Calculated properties

| Formula | System | Method | Remark | r(Al···Cl) of the scissile bond in the transition structure [Å] | net adsorbate charge at the transition state from Bader analysis [e] | ZPVE correction to the forward barrier height [eV] |
|---|---|---|---|---|---|---|
| reaction AlCl3* → AlCl2* + Cl* on Al-terminated θ-CuAl2(001) precovered with 2.2 acac per nm² | 1.83 nm² cell, acac: acetylacetonate | rev-vdW-DF2 | the saddle has no imaginary mode on a rigid slab; the surface itself rearranges; counts from the reactant's rearranged layer; the top may be too high, as its layer is in a higher form than the reactant's | 3.12 | -0.66 | 0.00 |